{"compound": "EuGaF6", "space_group": "Fm-3m", "method": "r2SCAN meta-GGA", "Eu local moment [μ_B]": 5.87}
{"compound": "AlTaO4", "space_group": "Pbcn", "method": "r2SCAN meta-GGA", "44 component of the elastic stiffness tensor in Voigt notation [GPa]": 137, "55 component of the elastic stiffness tensor in Voigt notation [GPa]": 222, "66 component of the elastic stiffness tensor in Voigt notation [GPa]": 130}
{"compound": "BaY₂AgAu₂In₃", "space_group": "Amm2, no. 38", "method": "r2SCAN meta-GGA", "D(E_F) with spin-orbit interaction [per eV per atom]": 0.44}
{"compound": "SrBiMn₂O₆", "space_group": "Cm, no. 8", "method": "r2SCAN+U", "Bi 6s PDOS per atom integrated over occupied states": 1.8, "Bi 6s-band center vs. E_F (occupied states) [eV]": -9.29, "Bi 6p PDOS per atom integrated over occupied states": 1.3, "Bi 6p-band center vs. E_F (occupied states) [eV]": -4.31, "Mn 3d PDOS per atom integrated over occupied states": 4.9, "Mn 3d-band center vs. E_F (occupied states) [eV]": -4.40}
{"compound": "Rb₃Zr₂P₅S₁₈", "space_group": "Cc, no. 9", "method": "HSE06 hybrid DFT", "calculated minimum direct band gap [eV]": 2.90, "calculated band gap with SOC [eV]": 2.90}
{"compound": "Sc2CoPt", "space_group": "P4/mmm", "method": "r2SCAN meta-GGA", "DOS at the Fermi level [per eV per atom]": 0.38}
{"compound": "MgCoF₆", "space_group": "P3̄1c, no. 163", "method": "r2SCAN+U", "Co 3d PDOS per atom integrated over occupied states": 6.6, "occupied Co 3d band centre relative to the VBM [eV]": -3.63, "F 2p PDOS per atom integrated over occupied states": 5.6, "occupied F 2p band centre relative to the VBM [eV]": -2.21}
{"compound": "TeS7Cl2", "space_group": "Pnma", "method": "r2SCAN meta-GGA", "r2SCAN E_g w/o SOC [eV]": 2.36}
{"compound": "Rb₃Li₂PuF₉", "space_group": "P3̄m1, no. 164", "method": "r2SCAN meta-GGA", "energy above the hull (EAH) [meV atom⁻¹]": 69, "cohesive energy E_c [eV/atom]": 4.41, "ρ [g cm⁻³]": 4.76, "spin-orbit-corrected formation energy per atom [eV/atom]": -3.317}
{"compound": "BaCo₂In₉", "space_group": "P6/mmm, no. 191", "method": "r2SCAN meta-GGA", "volume-specific absorption cross-section σ_abs/V of a small sphere in H₂O (400–700 nm) [μm²/μm³]": 10, "volume-specific absorption cross-section σ_abs/V of a small sphere in H₂O (700–1350 nm) [μm²/μm³]": 2.8}
{"compound": "Cs2Rb2OCl2", "space_group": "I4/mmm", "method": "r2SCAN+rVV10", "E(VB) − E(VB−1) [eV]": 0.00}
{"compound": "Ni₂SiAs", "space_group": "Pbca, no. 61", "method": "r2SCAN meta-GGA", "shear modulus μ [GPa]": 66.4, "E [GPa]": 175, "Poisson's ratio": 0.31, "ρ [g cm⁻³]": 6.96, "B [GPa]": 157, "elastic anisotropy index Aᵁ": 0.57}
{"compound": "Pd6CuIn", "space_group": "P4/mmm", "method": "r2SCAN meta-GGA", "Pd 4d PDOS per atom integrated over occupied states": 9.4, "Pd 4d-band center vs. E_F (occupied states) [eV]": -2.59, "Cu 3d PDOS per atom integrated over occupied states": 9.7, "Cu 3d-band center vs. E_F (occupied states) [eV]": -2.16, "In 5s PDOS per atom integrated over occupied states": 1.1, "In 5s-band center vs. E_F (occupied states) [eV]": -6.40}
{"compound": "SiBr₄", "space_group": "P2₁/c, no. 14", "method": "r2SCAN+rVV10 shifted to the HSE06 gap", "refractive index in the long-wavelength limit": 1.80, "ε_∞": 3.24, "refractive index n (λ = 589 nm)": 1.83, "long-wavelength birefringence": 0.005, "optical anisotropy Δn (589 nm)": 0.006, "Abbe value": 35}
{"compound": "YZrGe", "space_group": "P4/nmm, no. 129", "method": "r2SCAN meta-GGA", "free-carrier plasma frequency [eV]": 2.88, "RMS Fermi velocity [×10⁵ m/s]": 3.33, "bulk resistivity × electron mean free path [×10⁻¹⁶ Ω m²]": 21.2, "minimum plasma energy ħω_p [eV]": 1.83, "largest intraband plasma frequency [eV]": 3.29, "figure of merit ρλ along the optimal transport axis [×10⁻¹⁶ Ω m²]": 16.8}
{"compound": "LaYSe₃", "space_group": "Pnma, no. 62", "method": "r2SCAN+rVV10", "Pugh's ductility index (B/G)": 2.10, "P-wave velocity V_P [km s⁻¹]": 4.44, "shear wave velocity [km s⁻¹]": 2.39, "average acoustic velocity [km s⁻¹]": 2.67, "Debye temp. [K]": 268, "minimum phonon thermal conductivity [W/m·K]": 0.58}